Computed values

Calculations on a Si atom (bonded to 1 H at 1.45 Å and 3 O at 1.62 to 1.64 Å; 3.5 Å into the amorphous SiO2 from the interface) in a stack of model 2 of the SiO2/Si(110) interface with hybrid DFT (HSE06) (remark: one small model of the interface) yield a Si IAO charge (ground state) of 1.56 e.
With r2SCAN+SOC, we obtain for Cr3Si-type trimolybdenum silicide (DFT-r2SCAN optimised crystal structure) an average Fermi velocity of 6.62 ×10⁵ m/s.
With r2SCAN-D4//ωB97X-D3(BJ), we obtain for the gas-phase dissociative electron attachment e⁻ + Mg(NHMe)2 → Mg(NHMe)⁻ + NHMe (remark: not checked against measurements) a thermochemical threshold E_th(0 K) of 1.91 eV.
With RPBE//r2SCAN+rVV10, we obtain for the removal of one surface atom as MgF2(g) on initially bare MgO(100), after replacing 5.7 O per nm² by 2 F each (1.41 nm² cell) (remark: not checked against measurements; a rebuilt layer, which a real surface needn't reach; an upper bound) a ΔE_removal at the most favorable site found, with any ligands drawn from the surface of 4.00 eV.
With transition-state theory on rev-vdW-DF2//r2SCAN+rVV10, we obtain for the reaction N-H* + Ru(EtCp)2 → N-Ru(EtCp)* + EtCpH (Ru(EtCp)2 = bis(ethylcyclopentadienyl)ruthenium) at a full inhibitor layer of acetic acid (bound by AcOH + NH2* → C2H3O2* + NH3; 4.3 per nm²) on amorphous Si3N4 film surface with NH2 and NH site densities of 4.3 and 4.3 nm⁻², respectively (in-plane cell area 1.16 nm², pressure of the gas 10 Pa) (remark: not checked against measurements; a spectator ligand has slipped on or left its metal; its edge-sharing tetrahedra may be unusually reactive; one patch of a glass that a learned potential made; the slab has a lower form; with estimated vibrations) an Arrhenius activation energy referenced to the adsorbed state at 250 °C of 2.83 eV, a log10 k_fwd (k_fwd in s⁻¹, adsorbed reactant) at 250 °C of -14.3, a log10 of the reverse rate constant in s⁻¹ at 250 °C of 7.3 and a base-10 logarithm of the reactive sticking coefficient, 250 °C of -27.1.
Calculations on the NiPr2⁻ + GeH3 fragmentation channel in DEA to gaseous GeH3(NiPr2) with B2GP-PLYP-D3(BJ)//ωB97X-D3(BJ) (remark: not checked against measurements) yield a thermochemical threshold E_th(0 K) of 2.26 eV.
With ωB97M-V/SMD//B3LYP-D4 with no outer waters, we obtain for the monoanion [CrOF4(OH)]⁻ in water solution (octahedral, S = 0) an IAO partial charge of Cr of 1.65 e, a mean IAO charge of the coordinated fluorine atoms of -0.57 e, an IAO charge on the hydroxide ligand of -0.15 e, an oxo ligand charge (IAO) of -0.20 e and an IAO partial charge of the most positively charged hydrogen atom of 0.426 e.
Calculations on wurtzite Al0.67Sc0.33N containing 16.7 at.% gallium relative to total cations ((0001) film, +1% epitaxial strain, one Al24Sc16Ga8N48 SQS supercell) with DFT (r2SCAN) (remark: the same calculation in r2SCAN+rVV10 missed its lab check) yield a kt² of 21.8 %.
With ωB97X-D3(BJ), we obtain for gaseous Rh(NH2)2⁺ (singlet, cation of: diamidorhodium) (remark: a ground state's spin is unsure) a center–ligand internuclear distance R(Rh–N) of 1.825 Å and a bond angle ∠(N–Rh–N) of 123 °.
Calculations on initially bare Mo(100), after adsorbing 2.5 S per nm² (0.79 nm² cell) with r2SCAN+rVV10 (remark: from a provisional projection; r2SCAN+rVV10's magnetism here may be an artefact) yield an initial mean ICOHP of intact Mo–Mo backbonds, surface Mo later bonded to 1 added S of -2.16 eV and a ⟨ICOHP⟩ of intact Mo–Mo backbonds, after modification, surface Mo with 1 added S of -1.84 eV.
With rev-vdW-DF2, we obtain for the decomposition of chemisorbed or physisorbed CHCHCHC to surface-bound CCHCHC and H on Al/Ni-terminated NiAl(110) a C-H separation at the saddle point for the dissociating bond of 1.84 Å, a transition-state imaginary-mode wavenumber with immobile slab atoms, sign dropped of 578 cm-1, a Q_ads^TS (Bader, net) of -2.00 e and a ΔZPE‡ (forward) of -0.16 eV.
With ωB97M-V/SMD//B3LYP-D4 with no outer waters, we obtain for the aqueous conversion of [Ga(NH3)3(OH)(H2O)2]²⁺ (octahedral, singlet) to [Ga(NH3)3(OH)(H2O)]²⁺ (trigonal bipyramidal, singlet) (any H2O consumed or released counted as liquid water) (remark: not checked against measurements) a standard ΔG at 25 °C of -1.1 kJ/mol.